Hg₃Cd₂ZnP₁₂ [C222₁] by Meep, on r²SCAN+rVV10 with the gap of HSE06 -> wire-grid extinction ratio (ER) at λ = 365 nm 47.8 dB, wire-grid polarizer transmittance at 365 nm 59 %
Hf2Pt2InSb [P-4m2], gap: HSE06, wavelength: 365, period: 100, width: 30, height: 150 by Meep, on PBEsol with the gap of HSE06 -> wire-grid extinction ratio (ER) at λ = 365 nm 46.2 dB, wire-grid polarizer transmittance at 365 nm 61 %
half-Heusler HfIrBi by Meep, on r²SCAN -> wire-grid extinction ratio (ER) at λ = 365 nm 53.3 dB, wire-grid polarizer transmittance at 365 nm 56 %
SrCaMg4BiSb3 [P3m1] by Meep, on r²SCAN with the gap of HSE06 (remark: a lower bound) -> wire-grid extinction ratio (ER) at λ = 365 nm 67.6 dB
Zr2CoNiGeSb [I212121] by Meep, on r²SCAN with the gap of HSE06 -> wire-grid extinction ratio (ER) at λ = 365 nm 46.6 dB, wire-grid polarizer transmittance at 365 nm 60 %
SrCdZnSb2 [P3m1], gap: HSE06, wavelength: 365, period: 100, width: 30, height: 150 by an index that was given by hand (remark: a lower bound, with an index that was given by hand) -> wire-grid extinction ratio (ER) at λ = 365 nm 67.6 dB
MgHfIr₂ [Fm3̄m] by Meep, on r²SCAN -> wire-grid extinction ratio (ER) at λ = 365 nm 21.5 dB, wire-grid polarizer transmittance at 365 nm 67 %
In₃SnO₆ [R3̄] by Meep, on r²SCAN -> wire-grid extinction ratio (ER) at λ = 365 nm 0.3 dB, wire-grid polarizer transmittance at 365 nm 95 %
Sc₃ZrRh₄AsTe₃ [P4̄3m], gap: HSE06, wavelength: 365, period: 100, width: 30, height: 150 by Meep, on r²SCAN with the gap of HSE06 -> wire-grid extinction ratio (ER) at λ = 365 nm 40.1 dB, wire-grid polarizer transmittance at 365 nm 62 %
Hf₅Te₄ [I4/m] by Meep, on r²SCAN -> wire-grid extinction ratio (ER) at λ = 365 nm 22.2 dB, wire-grid polarizer transmittance at 365 nm 67 %
Bi2SeS2 [Pnma], gap: HSE06, wavelength: 365, period: 100, width: 30, height: 113 by Meep, on r²SCAN with the gap of HSE06 -> wire-grid extinction ratio (ER) at λ = 365 nm 44.7 dB, wire-grid polarizer transmittance at 365 nm 65 %
Ti₃TaFe₂NiIrAs₄ [Pmm2] by Meep, on r²SCAN with the gap of HSE06 -> wire-grid extinction ratio (ER) at λ = 365 nm 51.8 dB, wire-grid polarizer transmittance at 365 nm 57 %